{"formula": "the second intermediate in the aqueous cleavage of the Ge-N bond of GeF3-NH2 (a cluster model of the oxidised surface of a nitride of Ge) by acid hydrolysis with H3O⁺", "case": "3 further explicit waters, etchant at 1 mol/L, associative path; at this point: adduct", "xc": "ωB97M-V/SMD//B3LYP-D4", "Wiberg bond index of the Ge–N bond to the leaving group": 0.61, "intrinsic atomic orbital (IAO) charge on the Ge center [e]": 1.91, "leaving N atom charge (IAO) [e]": -0.76, "Ge-O WBO (newly formed bond)": 0.61}
{"formula": "second intermediate in the aqueous cleavage of the Ge-N bond of GeF3-NH2 (a cluster model of the oxidised surface of a nitride of Ge) by water", "case": "3 further explicit waters, in pure water, associative path; at this point: adduct", "xc": "ωB97M-V/SMD//B3LYP-D4", "Wiberg bond index of the Ge–N bond to the leaving group": 0.75, "intrinsic atomic orbital (IAO) charge on the Ge center [e]": 1.82, "leaving N atom charge (IAO) [e]": -0.91, "Ge-O WBO (newly formed bond)": 0.72}
{"formula": "third transition state in the aqueous cleavage of the Ge-N bond of GeF3-NH2 (a cluster model of the oxidised surface of a nitride of Ge) by HCl", "case": "3 further explicit waters, etchant at 1 mol/L, its parts already together, associative path; at this point: Ge-O forms", "xc": "ωB97M-V/SMD//B3LYP-D4", "Wiberg bond index of the Ge–N bond to the leaving group": 0.58, "intrinsic atomic orbital (IAO) charge on the Ge center [e]": 1.69, "leaving N atom charge (IAO) [e]": -0.74, "Wiberg bond order of the Ge–O bond being formed": 0.04}